Computed values

Al at the Σ11 (332)[1-10] symmetric tilt grain boundary in fcc Cu (one solute atom per 1.20 nm²) was studied in RPBE (remark: the same calculation in r2SCAN missed its lab check), where its minimum segregation energy over all sites, relative to a substitutional site in bulk Cu (negative if bound) equals -0.07 eV.